| Crystal | Symmetry | Theory | Result |
|---|---|---|---|
| ZrHf3C4 | Pmmm | GGA-PBEsol | electron-phonon coupling parameter 0.178; electron mean free path λ (300 K) 22.62 nm |
| CaRh4P3 | P4/mmm | GGA-PBEsol | V/N 14.7 Å^3/atom |